First-principles data

When SrAl2Sb2 (space group R-3m) (at 300 K) is calculated with r2SCAN+rVV10, the median phonon MFP for thermal transport is 44 nm, the v_median of heat-carrying phonons is 2.2 km s⁻¹ and the median lifetime of the phonons responsible for heat conduction is 19 ps.